Computed values

C on Si's site with added F near the interface of nitrided SiO2 on the polar faces of 4H-SiC, 0.7 Å into the 4H-SiC from interface 1 (4H-SiC Si face (0001), SiO₂ nitrided) by HSE06 (remark: one site in one model; one charge is only metastable; this method missed its lab check) → Fermi level above the 4H-SiC VBM at which charge states +3 and +1 have equal formation energy -0.35 eV, Fermi level above the 4H-SiC VBM at which charge states +2 and +1 have equal formation energy -2.12 eV